Formula, System, Functional, Remark, Mean electrostatic potential at layer 2's atoms minus layer 1's (from the bottom) [mV], Mean electrostatic potential at layer 3's atoms minus layer 2's (from the bottom) [mV], Mean electrostatic potential at layer 4's atoms minus layer 3's (from the bottom) [mV], Mean electrostatic potential at layer 5's atoms minus layer 4's (from the bottom) [mV]
5-layer stack of BN in Ab Bc Ab Bc Ab stacking, "anion positions in capital letters, lowest atomic plane first", rev-vdW-DF2, not checked against measurements, 156.9, -128.7, 128.7, -156.9
5-layer stack of WS2 in AbA BcB CaC AcA CbC stacking, "anion positions in capital letters, lowest atomic plane first", rev-vdW-DF2, not checked against measurements, -52.3, -61.2, -0.7, -68.3